Calculated properties

Crystal	Space group	Case	Functional	Remark	Result
ZnGaInO4	P2/m	v_O-v_O pair, with its cations ordered, on the O site with 3 In + 1 Zn neighbours at a mean 2.12 Å and the O site with 3 In + 1 Zn neighbours at a mean 2.12 Å, net spin 1 μB at charge +1 and 0 μB at charge 0, in a metastable form at charge 0	r2SCAN + one-dimensional multiphonon theory with HSE06 coupling	one charge is never the lowest (negative U); one charge would lose its carrier to a band; other routes probably dominate; such values missed their lab check badly, and real capture can be far faster	electron trapping cross-section at 300 K, direct multiphonon mechanism, trap charge +1 before capture 5.6e-22 cm²; hole capture cross section by direct multiphonon emission at 300 K for the defect in charge state 0 2.8e-21 cm²
polar orthorhombic (Pca21) HfO2 with Ce on 6.25% of the cation sites	-	clamped to the polar phase's (001) plane at +2% biaxial strain, in its own lowest orientation, one quasi-random Hf30Ce2O64 cell	HSE06 on r2SCAN+rVV10 geometries	not checked against measurements	film energy relative to the polar orthorhombic phase (Pca2_1) film -10.7 meV per formula unit
gas-phase reaction HfCl4 + H2S → HfCl3(SH) + HCl	-	-	transition-state theory on ωB97M-V//PBE0-D3(BJ)	not checked against measurements; the barrier from the reactants' complex may be much higher	log10 of the effective first-order rate constant in s⁻¹ for 100 Pa of coreactant at 200 °C -4.5; log10 of the effective first-order rate constant in s⁻¹ for 100 Pa of coreactant at 300 °C -3.1; log10 of the effective first-order rate constant in s⁻¹ for 100 Pa of coreactant at 400 °C -2.2
missing N atom near the SiO2-on-Si3N4 interface	-	0.7 Å into the amorphous Si3N4 from interface 1, at a site bonded to 3 Si	HSE06	one site in one model; a metastable level; the defect moves or rebonds away from this site; this method missed its lab check; includes rebonding	vertical CTL (0 → +1) referenced to the VBM of a-Si3N4 0.50 eV; relaxation energy after the vertical transition from charge 0 to +1 2.95 eV; mass-weighted displacement ΔQ between charge states +1 and 0 16.6 amu^½ Å
antipolar orthorhombic (Pbca) HfO2 with Sb on 18.8% of the cation sites and compensating vacancies on 4.69% of the O sites	-	stress-free, one quasi-random Hf26Sb6O61 cell	HSE06 on r2SCAN+rVV10 geometries	not checked against measurements; a more distorted form of the stress-free antipolar phase is lower	theoretical band-gap energy (counting any defect levels) 3.03 eV
4H-SiC	-	S_C center, in its lowest form at each charge	DD-r2SCAN	not checked against measurements	P_min (q = 0), lowest principal value of the elastic dipole tensor Pij (P > 0 for expansion) 14.4 eV; second-largest principal component of the elastic dipole tensor for charge state 0 (positive if the defect expands the lattice) 15.0 eV; maximum eigenvalue of the elastic dipole tensor Pij for q = 0 (positive = expansive) 19.8 eV
Si dangling bond with two Si and one O back bonds near the interface of Si(001) with a ZrO2/SiO2 stack	-	0.5 Å into the Si from interface 4, the lower (001) face of Si against SiO2	TASK	one site in one model; shallow levels aren't counted	most stable defect charge state with the Fermi energy at the top of the silicon valence band 0.00 e; defect charge state with the Fermi level at the Si conduction band edge -1 e
N2* on Si-terminated NiSi2(111)	-	-	RPBE//rev-vdW-DF2	the same calculation in rev-vdW-DF2 missed its lab check	adsorption energy E_ads (negative = bound) 0.04 eV; formation energy with NH3(g) and H2(g) as reference states 1.65 eV